First-principles data

[HSE06 hybrid DFT] Pd3Cu2Ge (Cmmm, no. 65), [010] axis strained uniaxially by -3% (remark: without LO-TO splitting): highest optical phonon frequency at Γ = 216 1/cm
[r²SCAN+rVV10+SOC] Na2BiInTe4 (P2/m): V/N = 31.1 A^3/atom
[r²SCAN-L] HfCuAl5 (P4/mmm, no. 123): enthalpy of formation = -0.24 eV per atom
[HSE06 hybrid DFT] WMoRu4Rh2 (Amm2, no. 38) (remark: doubtful: it includes the strain energy of another functional's geometry): enthalpy of formation = -0.23 eV per atom
[HSE12] V3Ta2NbC6 (P4mm, no. 99): calculated band gap Eg = 0.00 eV
[HSE06 hybrid DFT] WPtHg (P4/nmm), on the lattice of WPtAg: calculated band gap Eg = 0.00 eV
[DFT (PBEsol)] Sn4SSeTe2 (R3m, no. 160), biaxial ε∥ = +1.2%, (11-20) plane: energy relative to the unstrained structure = 2.281 meV/atom, mean in-plane stress σ∥ (positive = tensile) = 1.093 GPa
[mBEEF] CsRbCaCl2Br2 (I4mm): enthalpy of formation = -2.39 eV per atom
[HSEsol] Mo3Pt (P2/m): calculated band gap Eg = 0.00 eV [experiment: Mo3Pt (A15, Pm-3n): band gap 0 eV (a metal, no gap)]
[rSCAN] zirconium monosulfide (ZrS) (P4/nmm, no. 129), biaxial ε∥ = -0.8%, (110) plane (remark: doubtful): mean Fermi speed = 4.923 10⁵ m/s
[PET-OMAD-S (machine-learned potential)] MgPbP2 (I-42d, no. 122): bulk modulus B = 51 GPa
[DFT (PBEsol)] Ni2AuAg (Fm-3m, no. 225): lowest q = 0 optical phonon frequency ν_opt (minus sign if imaginary) = 138.3 1/cm
[r2SCAN meta-GGA] TiPdGe (P-62m), +3.6% biaxial strain in the (0001) plane, other dimensions held: DOS near EF (about ±0.2 eV) = 0.411 states/eV per atom, energy relative to the unstrained structure = 40.64 meV/atom, mean in-plane stress σ∥ (positive = tensile) = 10.72 GPa
[r2SCAN meta-GGA] TiVNi2Si4 (P4/mmm, no. 123): V/N = 12.2 A^3/atom
[DFT (PBEsol)] MgCdSSe (P3m1, no. 156), under biaxial strain of +3% in the (0001) plane, other dimensions fixed: energy relative to the unstrained structure = 16.43 meV/atom, mean in-plane stress σ∥ (positive = tensile) = 3.255 GPa
[HSE06 hybrid DFT] Ca2ScAg3 (P4/mmm, no. 123): lowest q = 0 optical phonon frequency ν_opt (minus sign if imaginary) = 55.76 1/cm
[r2SCAN meta-GGA] Cd2MgHg2ZnS6 (Cm, no. 8): lowest q = 0 optical phonon frequency ν_opt (minus sign if imaginary) = 23.32 1/cm
[r2SCAN meta-GGA] Pd3Bi (Pmmn, no. 59): D_calc = 12.69 g/cm^3, average nearest-neighbour interatomic distance = 2.856 Å, lattice parameter along the a axis = 4.746 Å, lattice constant b = 5.792 Å, length of lattice vector c = 5.028 Å, mean distance d_avg of the 12 nearest atoms from the Bi site = 2.908 Å
[PET-MAD-S 1.6 (machine-learned potential)] CaInAlS4 (Cmcm, no. 63): V/N = 24.2 A^3/atom
[r²SCAN+D3(BJ)] LaAuSn (P63mc), +1% biaxial strain in the (0001) plane (remark: doubtful: the average over energy may be far from the value at the Fermi level itself, and can even change the other way): DOS near EF (about ±0.2 eV) = 0.208 states/eV per atom
[r2SCAN meta-GGA] BaZnNiGa (R3m, no. 160): calculated band gap Eg = 0.00 eV
[PET-MAD-S 1.6 (machine-learned potential)] Ti2IrRh3Sn2 (C222, no. 21): V/N = 15.6 A^3/atom
[DFT (PBEsol)] Hf2CoN (Cmcm), -2.4% uniaxial strain along [010]: V/N = 13.4 A^3/atom
[PBEsol+DMFT] LaNiO4 (P-1, no. 2), [001] axis strained uniaxially by -1%: largest paramagnetic-state d-shell local moment at long times = 1.045 μB, largest instantaneous d-electron local moment = 1.357 μB
[GAM] Ba2Zn2AsSbF2 (P4mm), -1.5% uniaxial strain along [100]: V/N = 24.2 A^3/atom
[HSE06 hybrid DFT] ZrSnO4 (Cmmm, no. 65), at p = 2 GPa: V/N = 12.3 A^3/atom
[DFT (PBEsol)] CsRbAgSb (Ama2), +1.5% biaxial strain in the (001) plane: V/N = 39.4 A^3/atom
[HSE06 hybrid DFT] NaInSnF6 (P312): calculated band gap Eg = 4.44 eV
[PBEsol+D3] K2HOCl (P21/m) (remark: doubtful): directionally averaged hole effective mass (harmonic mean) = 2.815 m₀
[DFT (PBEsol)] Mg2SnGeP4 (I-4): directionally averaged hole effective mass (harmonic mean) = 0.291 m₀, modulus of rigidity (Hill average) = 27.98 GPa, E_VRH = 73.31 GPa, elastic tensor component C11 = 92.86 GPa, elastic tensor component C12 = 49.60 GPa, elastic tensor component C13 = 53.66 GPa
[DFT (PBEsol)] ScZrRuAu (P4mm, no. 99) (remark: without LO-TO splitting): highest optical phonon frequency at Γ = 271 1/cm
[r2SCAN meta-GGA] Na3BiS4 (I-42m, no. 121), using the Ag3BiS4 cell parameters: average nearest-neighbour interatomic distance = 2.469 Å, mean distance d_avg of the 4 nearest atoms from the Na site = 2.575 Å